Calculated properties

1. the gas-phase protolysis Ta(OH)3Br2 + H2O → Ta(OH)4Br + HBr: ωB97M-V//ωB97X-D3(BJ) Eckart tunneling factor at the highest transition state (100 °C) 1, Eckart tunneling factor at the highest transition state (200 °C) 1, Eckart tunneling factor at the highest transition state (300 °C) 1, Eckart tunneling factor at the highest transition state (400 °C) 1